* silver indium gallium telluride (AgInGa$_4$Te$_8$) (C2, No. 5): r2SCAN+rVV10 and r2SCAN stiffness coefficient c$_{11}$ 58.9 GPa, stiffness coefficient c$_{12}$ 28.2 GPa, stiffness coefficient c$_{13}$ 12.3 GPa, stiffness coefficient c$_{22}$ 50.0 GPa, stiffness coefficient c$_{23}$ 27.8 GPa, stiffness coefficient c$_{33}$ 58.6 GPa
* Cu2CdGeSe3S (Cm), electrons: HSE06 with spin–orbit coupling peak thermoelectric power factor per relaxation time at 300 K 1.6 ×10¹⁰ W/(m K² s), peak thermoelectric power factor per relaxation time at 600 K 6.9 ×10¹⁰ W/(m K² s), peak thermoelectric power factor per relaxation time at 900 K 15 ×10¹⁰ W/(m K² s)